{"compound": "Na2GeMoN4", "space_group": "I-4", "method": "DFT-PBEsol", "lowest optical phonon frequency at Γ (imaginary shown as negative) [1/cm]": 127.4, "mean clamped-ion dielectric constant": 5.650, "static refractive index n(0) averaged over directions": 2.377, "Δn (ne − no)": 0.025}